Q: What does Boltzmann equation in the hybrid HSE06 give for cubic Hg<sub>4</sub>STe<sub>3</sub> in P-43m (temperature: 300) (remark: without scattering by electrons)?
A: The mean lattice thermal conductivity at 300 K by the Boltzmann equation in HSE06 is 0.39 W/(m K), the lattice thermal conductivity in its worst direction at 300 K by the Boltzmann equation in HSE06 is 0.387 W/(m K) and the ratio of the best direction's lattice thermal conductivity to the worst's at 300 K by the Boltzmann equation in HSE06 is 1.00.

Q: What does Boltzmann equation in the hybrid HSE06 give for cubic F<sub>3</sub>NiRb in Pm-3m (temperature: 300, grain: 20) (remark: without scattering by spins)?
A: The mean lattice thermal conductivity at 300 K by the Boltzmann equation in HSE06 is 4.34 W/(m K), the lattice thermal conductivity in its worst direction at 300 K by the Boltzmann equation in HSE06 is 4.34 W/(m K), the ratio of the best direction's lattice thermal conductivity to the worst's at 300 K by the Boltzmann equation in HSE06 is 1.00 and the mean lattice thermal conductivity in HSE06 at 300 K in grains of 20 nm is 2.52 W/(m K).

Task: estimate the Boltzmann equation in the hybrid HSE06 result for tetragonal K<sub>2</sub>SnTe<sub>5</sub> in I4/mcm (temperature: 300).
Answer: mean lattice thermal conductivity at 300 K by the Boltzmann equation in HSE06 0.50 W/(m K), lattice thermal conductivity in its worst direction at 300 K by the Boltzmann equation in HSE06 0.31 W/(m K), ratio of the best direction's lattice thermal conductivity to the worst's at 300 K by the Boltzmann equation in HSE06 2.86, mean width of the phonons, as a share of their frequency, at 300 K by the Boltzmann equation in HSE06 5.70 % and share of the lattice thermal conductivity that is tunnelling between modes at 300 K by the Boltzmann equation in HSE06 27.00 %

Task: estimate the Boltzmann equation in the hybrid HSE06 result for rhombohedral BiLuS<sub>3</sub> in R3c (temperature: 300).
Answer: mean lattice thermal conductivity at 300 K by the Boltzmann equation in HSE06 1.95 W/(m K), lattice thermal conductivity in its worst direction at 300 K by the Boltzmann equation in HSE06 1.84 W/(m K), ratio of the best direction's lattice thermal conductivity to the worst's at 300 K by the Boltzmann equation in HSE06 1.18, mean width of the phonons, as a share of their frequency, at 300 K by the Boltzmann equation in HSE06 4.49 % and share of the lattice thermal conductivity that is tunnelling between modes at 300 K by the Boltzmann equation in HSE06 12.52 %

Q: What does Boltzmann equation in the hybrid HSE06 give for monoclinic O<sub>8</sub>Sn<sub>3</sub>Zn<sub>2</sub> in C2/m (temperature: 300)?
A: The mean lattice thermal conductivity at 300 K by the Boltzmann equation in HSE06 is 18.96 W/(m K), the lattice thermal conductivity in its worst direction at 300 K by the Boltzmann equation in HSE06 is 10.51 W/(m K), the ratio of the best direction's lattice thermal conductivity to the worst's at 300 K by the Boltzmann equation in HSE06 is 2.32, the mean width of the phonons, as a share of their frequency, at 300 K by the Boltzmann equation in HSE06 is 1.28 % and the share of the lattice thermal conductivity that is tunnelling between modes at 300 K by the Boltzmann equation in HSE06 is 1.43 %.

Q: What does Boltzmann equation in the hybrid HSE06 give for orthorhombic AlIn<sub>2</sub>N<sub>3</sub> in Cmc2<sub>1</sub> (temperature: 300)?
A: The mean lattice thermal conductivity at 300 K by the Boltzmann equation in HSE06 is 52.81 W/(m K), the lattice thermal conductivity in its worst direction at 300 K by the Boltzmann equation in HSE06 is 47.77 W/(m K), the ratio of the best direction's lattice thermal conductivity to the worst's at 300 K by the Boltzmann equation in HSE06 is 1.18, the mean width of the phonons, as a share of their frequency, at 300 K by the Boltzmann equation in HSE06 is 0.40 % and the share of the lattice thermal conductivity that is tunnelling between modes at 300 K by the Boltzmann equation in HSE06 is 0.00 %.

Q: What does Boltzmann equation in the hybrid HSE06 give for rhombohedral BiO<sub>3</sub>Y in R3c (temperature: 300)?
A: The mean lattice thermal conductivity at 300 K by the Boltzmann equation in HSE06 is 4.32 W/(m K), the lattice thermal conductivity in its worst direction at 300 K by the Boltzmann equation in HSE06 is 3.98 W/(m K), the ratio of the best direction's lattice thermal conductivity to the worst's at 300 K by the Boltzmann equation in HSE06 is 1.13, the mean width of the phonons, as a share of their frequency, at 300 K by the Boltzmann equation in HSE06 is 2.90 % and the share of the lattice thermal conductivity that is tunnelling between modes at 300 K by the Boltzmann equation in HSE06 is 6.00 %.

Q: What does Boltzmann equation in the hybrid HSE06 give for rhombohedral GaO<sub>6</sub>Y<sub>3</sub> in R-3 (temperature: 300)?
A: The mean lattice thermal conductivity at 300 K by the Boltzmann equation in HSE06 is 8.05 W/(m K), the lattice thermal conductivity in its worst direction at 300 K by the Boltzmann equation in HSE06 is 7.28 W/(m K), the ratio of the best direction's lattice thermal conductivity to the worst's at 300 K by the Boltzmann equation in HSE06 is 1.16, the mean width of the phonons, as a share of their frequency, at 300 K by the Boltzmann equation in HSE06 is 2.27 % and the share of the lattice thermal conductivity that is tunnelling between modes at 300 K by the Boltzmann equation in HSE06 is 8.52 %.

Q: What does Boltzmann equation in the hybrid HSE06 give for rhombohedral CdGa<sub>4</sub>SSb<sub>4</sub> in R3m (temperature: 300)?
A: The mean lattice thermal conductivity at 300 K by the Boltzmann equation in HSE06 is 11.75 W/(m K), the lattice thermal conductivity in its worst direction at 300 K by the Boltzmann equation in HSE06 is 9.04 W/(m K), the ratio of the best direction's lattice thermal conductivity to the worst's at 300 K by the Boltzmann equation in HSE06 is 1.45, the mean width of the phonons, as a share of their frequency, at 300 K by the Boltzmann equation in HSE06 is 0.82 % and the share of the lattice thermal conductivity that is tunnelling between modes at 300 K by the Boltzmann equation in HSE06 is 0.76 %.

Task: estimate the Boltzmann equation in the hybrid HSE06+D3 result for orthorhombic GeHfTe<sub>4</sub> in Cmc2<sub>1</sub> (temperature: 300) (remark: relaxed again to a volume 8% smaller than its try's).
Answer: mean lattice thermal conductivity at 300 K by the Boltzmann equation in HSE06 3.77 W/(m K), lattice thermal conductivity in its worst direction at 300 K by the Boltzmann equation in HSE06 1.69 W/(m K), ratio of the best direction's lattice thermal conductivity to the worst's at 300 K by the Boltzmann equation in HSE06 3.88, mean width of the phonons, as a share of their frequency, at 300 K by the Boltzmann equation in HSE06 0.80 % and share of the lattice thermal conductivity that is tunnelling between modes at 300 K by the Boltzmann equation in HSE06 1.00 %

Task: estimate the Boltzmann equation in the hybrid HSE06 result for trigonal Ho<sub>2</sub>O<sub>2</sub>S in P-3m1 (temperature: 300).
Answer: mean lattice thermal conductivity at 300 K by the Boltzmann equation in HSE06 14.65 W/(m K), lattice thermal conductivity in its worst direction at 300 K by the Boltzmann equation in HSE06 10.92 W/(m K), ratio of the best direction's lattice thermal conductivity to the worst's at 300 K by the Boltzmann equation in HSE06 1.51, mean width of the phonons, as a share of their frequency, at 300 K by the Boltzmann equation in HSE06 1.13 % and share of the lattice thermal conductivity that is tunnelling between modes at 300 K by the Boltzmann equation in HSE06 0.64 %

Task: estimate the Boltzmann equation in the hybrid HSE06 result for rhombohedral Al<sub>6</sub>C<sub>3</sub>N<sub>2</sub> in R-3m (temperature: 300, grain: 20).
Answer: mean lattice thermal conductivity at 300 K by the Boltzmann equation in HSE06 25.11 W/(m K), lattice thermal conductivity in its worst direction at 300 K by the Boltzmann equation in HSE06 22.87 W/(m K), ratio of the best direction's lattice thermal conductivity to the worst's at 300 K by the Boltzmann equation in HSE06 1.15, mean width of the phonons, as a share of their frequency, at 300 K by the Boltzmann equation in HSE06 1.25 %, share of the lattice thermal conductivity that is tunnelling between modes at 300 K by the Boltzmann equation in HSE06 2.47 % and mean lattice thermal conductivity in HSE06 at 300 K in grains of 20 nm 9.54 W/(m K)

Task: estimate the Boltzmann equation in the hybrid HSE06 result for trigonal AlNOZn in P3m1 (temperature: 300).
Answer: mean lattice thermal conductivity at 300 K by the Boltzmann equation in HSE06 59.72 W/(m K), lattice thermal conductivity in its worst direction at 300 K by the Boltzmann equation in HSE06 47.21 W/(m K), ratio of the best direction's lattice thermal conductivity to the worst's at 300 K by the Boltzmann equation in HSE06 1.40, mean width of the phonons, as a share of their frequency, at 300 K by the Boltzmann equation in HSE06 0.54 % and share of the lattice thermal conductivity that is tunnelling between modes at 300 K by the Boltzmann equation in HSE06 0.11 %

Q: What does Boltzmann equation in the hybrid HSE06 give for Cu2ZnSiS4 in Pmn21 (temperature: 300)?
A: The mean lattice thermal conductivity at 300 K by the Boltzmann equation in HSE06 is 6.26 W/(m K), the lattice thermal conductivity in its worst direction at 300 K by the Boltzmann equation in HSE06 is 5.40 W/(m K), the ratio of the best direction's lattice thermal conductivity to the worst's at 300 K by the Boltzmann equation in HSE06 is 1.28, the mean width of the phonons, as a share of their frequency, at 300 K by the Boltzmann equation in HSE06 is 2.60 % and the share of the lattice thermal conductivity that is tunnelling between modes at 300 K by the Boltzmann equation in HSE06 is 2.00 %.

Q: What does Boltzmann equation in the hybrid HSE06 give for trigonal MgO<sub>2</sub>Zn in P3m1 (temperature: 300)?
A: The mean lattice thermal conductivity at 300 K by the Boltzmann equation in HSE06 is 49.52 W/(m K), the lattice thermal conductivity in its worst direction at 300 K by the Boltzmann equation in HSE06 is 38.19 W/(m K), the ratio of the best direction's lattice thermal conductivity to the worst's at 300 K by the Boltzmann equation in HSE06 is 1.45, the mean width of the phonons, as a share of their frequency, at 300 K by the Boltzmann equation in HSE06 is 0.83 % and the share of the lattice thermal conductivity that is tunnelling between modes at 300 K by the Boltzmann equation in HSE06 is 0.22 %.

Q: What does Boltzmann equation in the hybrid HSE06+D3 give for orthorhombic Si<sub>2</sub>Te in Cmcm (temperature: 300) (remark: without scattering by electrons)?
A: The mean lattice thermal conductivity at 300 K by the Boltzmann equation in HSE06 is 12.17 W/(m K), the lattice thermal conductivity in its worst direction at 300 K by the Boltzmann equation in HSE06 is 1.20 W/(m K) and the ratio of the best direction's lattice thermal conductivity to the worst's at 300 K by the Boltzmann equation in HSE06 is 19.61.